Calculated properties

CaH$_4$C$_4$O$_6$ [C222$_1$, #20] was studied in DFT-r2SCAN, where its conduction-band effective mass equals 3.80 m0.